First-principles data

When CrRh2Sn [Fm-3m] is calculated with vdW-DF-cx, the magnetization M is 0.97 μB/atom.

We ran r2SCAN+rVV10 on VCl3 [R-3] and found that its magnetization M is 0.50 μB/atom.

We ran hybrid DFT (HSE06) on SrPtSn2Ge [I4mm] and found that its cell volume per atom is 24.1 A^3/atom.

We ran v2-sregTM on TiNbMo3Al3 [Pmm2] and found that its DOS within ~0.2 eV of EF is 0.664 states/eV per atom.

We ran rev-vdW-DF2 on CdGeBr4 [C2/m] and found that its E_f is -0.95 eV atom⁻¹.

We ran optB88-vdW on C6H8N2O2 [P21/c] (+2.4% equibiaxial strain in (001), other strain components zero) (remark: doubtful: the cell may not be fully relaxed) and found that its conduction-band effective mass is 2.82 m₀.

When ordered AlAs0.8Sb0.2 [I-4] (+2.25% axial strain in the [001] direction) is calculated with DFT (r2SCAN), the conduction-band effective mass is 0.33 m₀.

We ran DFT (r2SCAN) on ordered Sc2Mg0.5Zn0.5Ga [P4/mmm] and found that its cell volume per atom is 19.4 A^3/atom.